DFT results

Crystal & Case & Method & Remark & Shortest Cl-Zr bond length between adsorbate and surface [Å] & Shortest P-O bond length between adsorbate and surface [Å] & Largest change in d(P–Cl) from the free to the adsorbed molecule [Å] \\
\hline
PCl$_{3}$/monoclinic ZrO$_{2}$($\bar{1}$11) adsorption system, bare surface & associative (non-dissociative) adsorption at 0.75 nm⁻² & r2SCAN+rVV10 & at best metastable, as a reacted form is lower in r2SCAN+rVV10 & 2.68 & 1.70 & 0.254 \\